Q: What does r2SCAN give for ordered Cd0.2Hg0.4Zn0.4Se (space group R3m) (R3m order with 12% unlike pairs)?
A: The ΔE relative to the R3m ordered structure (0% unlike pairs) is -0.542 meV per atom.